Computed values

The vacancy-tin pair (V_Ga–Sn_In) in indium gallium zinc oxide [#10] (an ordered alloy) was studied in r²SCAN (remark: v_Ga(-2) can rearrange into a lower defect; v_Ga can rearrange into a lower defect), where its binding energy Eb for (Sn_In-V_Ga)^- formed from Sn_In^+ + V_Ga^2- (energy cost of separating the pair) equals 0.76 eV.
Within r²SCAN, the chromium-boron pair (Cr_i–B_Si) in elemental silicon-I is found to have a binding energy Eb for (B_Si-Cr_i)^0 formed from B_Si^- + Cr_i^+ (energy cost of separating the pair) of 0.55 eV.
Within HSE06, Cl on O's site next to interstitial H in monoclinic ZrO2 [P21/c] is found to have a binding energy Eb for EF at midgap (energy cost of separating the pair) of 0.06 eV, a binding energy Eb for EF at the CBM (energy cost of separating the pair) of 0.26 eV and a binding energy Eb for neutral defects (energy cost of separating the pair) of 2.31 eV.
F on O's site next to La on Hf's site in monoclinic HfO2 [P21/c] was studied in HSE06, where its binding energy Eb for EF at midgap (energy cost of separating the pair) equals 0.54 eV, its binding energy Eb for EF at the CBM (energy cost of separating the pair) equals 0.58 eV and its binding energy Eb for neutral defects (energy cost of separating the pair) equals 5.32 eV.
Within r²SCAN, the vacancy-strontium pair (V_O–Sr_La) in hexagonal lanthanum(III) oxide [#164] is found to have a binding energy Eb for (Sr_La-V_O)^+ formed from Sr_La^- + V_O^2+ (energy cost of separating the pair) of 0.38 eV, a binding energy Eb for (Sr_La-V_O)^0 formed from Sr_La^- + V_O^+ (energy cost of separating the pair) of 0.20 eV, a binding energy Eb for (Sr_La-V_O)^- formed from Sr_La^- + V_O^0 (energy cost of separating the pair) of 0.00 eV and a binding energy Eb for (Sr_La-V_O)^3- formed from Sr_La^- + V_O^2- (energy cost of separating the pair) of -0.30 eV.
Within r²SCAN, the lithium-fluorine pair (Li_Mg–F_O) in rock-salt magnesium monoxide is found to have a binding energy Eb for (F_O-Li_Mg)^0 formed from F_O^+ + Li_Mg^- (energy cost of separating the pair) of 0.78 eV.
Within HSE06, Na on Cd's site next to a vacancy of Te in zinc-blende CdTe [F-43m] is found to have a binding energy Eb for EF at the VBM (energy cost of separating the pair) of 0.86 eV, a binding energy Eb for EF at midgap (energy cost of separating the pair) of 0.86 eV, a binding energy Eb for EF at the CBM (energy cost of separating the pair) of 0.57 eV and a binding energy Eb for neutral defects (energy cost of separating the pair) of 1.61 eV.
Within r²SCAN, N on O's site next to Zn on Al's site in alpha-Al2O3 [R-3c] (remark: N_O–Zn_Al(+4) may not be converged) is found to have a binding energy Eb for (N_O-Zn_Al)^4+ formed from N_O^3+ + Zn_Al^+ (energy cost of separating the pair) of 0.77 eV.